First-principles data

Formula, Symmetry, Theory, Result
AlCuHg₂S₄, No. 82, r2SCAN, elastic tensor component C11 92.7 GPa; elastic tensor component C12 62.9 GPa; elastic tensor component C13 61.4 GPa; elastic tensor component C33 86.1 GPa; elastic tensor component C44 33.1 GPa; elastic tensor component C66 33.5 GPa
CaGeS2, Pmc21, r2SCAN, elastic tensor component C11 99.5 GPa; elastic tensor component C12 47.4 GPa; elastic tensor component C13 25.5 GPa; elastic tensor component C22 80.0 GPa; elastic tensor component C23 6.8 GPa; elastic tensor component C33 88.2 GPa
Ag3SnF7, Cm, r2SCAN, elastic tensor component C44 14.7 GPa; elastic tensor component C55 11.1 GPa; elastic tensor component C66 12.4 GPa; elastic tensor component C15 13.8 GPa; elastic tensor component C25 5.1 GPa; elastic tensor component C35 8.9 GPa
Ba₂F₆OV, No. 9, r2SCAN+U and HSE06, elastic tensor component C44 32.5 GPa; elastic tensor component C55 30.2 GPa; elastic tensor component C66 31.7 GPa; elastic tensor component C15 -11.3 GPa; elastic tensor component C25 2.8 GPa; elastic tensor component C35 -6.1 GPa
Ga₂Se₂Te₂Zn, No. 5, r2SCAN+rVV10 and r2SCAN, elastic tensor component C46 0.1 GPa
ClCuK₄O₁₅V₅, No. 75, r2SCAN and HSE06, elastic tensor component C11 124 GPa; elastic tensor component C12 58.8 GPa; elastic tensor component C13 20.1 GPa; elastic tensor component C33 33.4 GPa; elastic tensor component C44 13.9 GPa; elastic tensor component C66 37.2 GPa
BaSrZn2F8, I-4, r2SCAN, elastic tensor component C16 11.0 GPa
ordered CuIn₀.₅Al₀.₅S₂, No. 82, r2SCAN, elastic tensor component C16 -0.7 GPa
ordered BeSe₀.₅S₀.₅, No. 122, r2SCAN, elastic tensor component C11 149 GPa; elastic tensor component C12 57.7 GPa; elastic tensor component C13 58.0 GPa; elastic tensor component C33 149 GPa; elastic tensor component C44 78.8 GPa; elastic tensor component C66 78.4 GPa
YBiV2O8, I-4m2, r2SCAN, elastic tensor component C11 230 GPa; elastic tensor component C12 45.2 GPa; elastic tensor component C13 90.0 GPa; elastic tensor component C33 305 GPa; elastic tensor component C44 42.4 GPa; elastic tensor component C66 13.1 GPa
In7GeIrO8, F-43m, r2SCAN, elastic tensor component C11 241 GPa; elastic tensor component C12 80.7 GPa; elastic tensor component C44 39.1 GPa
BaAu2SnSe4, C2221, r2SCAN+rVV10 and r2SCAN, elastic tensor component C11 75.0 GPa; elastic tensor component C12 31.5 GPa; elastic tensor component C13 32.2 GPa; elastic tensor component C22 41.3 GPa; elastic tensor component C23 19.3 GPa; elastic tensor component C33 44.3 GPa